Calculated properties

Calculations on a vacancy of In next to a vacancy of P in zinc-blende InP (space group F-43m) (charge -1, spin 1/2, about C3v symmetry, nucleus: P with 4 In at 2.56 Å, 6.33 Å from the atom with the most spin, mean of 3 alike) with PBEsol on HSE06 geometries (remark: this charge is never the stable one; the isotropic part lacks core polarization; in a test radical the isotropic part was over 25% off the all-electron value) yield an isotropic ³¹P hyperfine coupling a of 18.8 MHz and an axial ³¹P hyperfine coupling b (A∥ = a + 2b) of 2.62 MHz.